According to PET-MAD-S 1.6 (machine-learned potential), As₂Cd₂Sr (P-3m1) (+2% uniaxial deformation along [1-100]) has a min. optical phonon freq. at Γ (imag. as negative) of 60.24 1/cm.
According to GFN1-xTB (tight binding), CuPt-ordered GaP₀.₅As₀.₅ (ε_biax = +1% in the (0001) plane) has a min. optical phonon freq. at Γ (imag. as negative) of 59.17 1/cm.
At the PBE level, Mg2PdAg (P4/mmm) (+2.4% biaxial strain in the (110) plane) shows a min. optical phonon freq. at Γ (imag. as negative) of 81.51 1/cm.
At the EAM (force field) level, Co3Pd2 (C2/m) shows a min. optical phonon freq. at Γ (imag. as negative) of 134.9 1/cm.